LAK predicts that 2H-SiC (P63mc) (started as wurtzite) (remark: doubtful: it includes the strain energy of another functional's geometry) has an energy relative to the R3m structure of 4.51 meV/atom.